Computed values

At the RPBE on r2SCAN geometries level, Au on Ti's site in amorphous Ti42Si8N50 (mean over sites) (remark: not checked against measurements; a learned potential made the glass; some hops differ from the host atom's; some hops don't start from their lowest state; other atoms move most in some hops; sites were chosen for an easy hop of the host's atom) shows a difference in vacancy-mediated diffusion activation energy from Ti self-diffusion, taken as barrier difference less vacancy binding energy of -0.72 eV. According to PBEsol on r2SCAN geometries, Ir_Ti substitutional defect in amorphous Ru50Ti50 (mean of the per-site values) (remark: the same calculation in r2SCAN missed its lab check; a learned potential made the glass; only 1 site gave a value; sites were chosen for an easy hop of the host's atom) has a difference in vacancy-mediated diffusion activation energy from Ti self-diffusion, taken as barrier difference less vacancy binding energy of 0.50 eV. At the DFT (r2SCAN) level, Au_Ti substitutional defect in amorphous Ti42C17N41 (mean of the per-site values) (remark: not checked against measurements; a learned potential made the glass; some hops differ from the host atom's; some hops don't start from their lowest state; only 2 sites gave a value; sites were chosen for an easy hop of the host's atom) shows a difference in vacancy-mediated diffusion activation energy from Ti self-diffusion, taken as barrier difference less vacancy binding energy of -1.62 eV.